Simulation summary

Within r²SCAN+rVV10, Cl4 Cs2 F2 Ta1 (C2/m) is found to have a magnetic moment of 0.00 μB per atom.
Within r2SCAN, Ga1 S4 Sc5 (I4/m) is found to have a formation energy from the elements of -1.83 eV per atom.